Simulation summary

## molybdenum (Im3̄m, no. 229), ruthenium atoms randomly occupying molybdenum lattice sites, 12.0 per 100 lattice sites
DFT (PBEsol) results
typical distance from Ru to the nearest Ru: 2.85 Å
typical distance from Ru to the nearest Mo: 2.65 Å
typical distance from Mo to the nearest Mo: 2.65 Å